DFT results

Within r2SCAN shifted to the HSE06 gap, rubidium lithium cadmium oxide (RbLiCdO2) (#12) is found to have a calculated E_onset − E_g of 0.08 eV, an absorption threshold for vertical transitions at α = 10 μm⁻¹ of 3.79 eV, a linear absorption coefficient (direct transitions, 589 nm) of 0.00 per μm and a η_max of an ideal 0.5 μm thick solar cell (direct transitions only) of 8.2 %.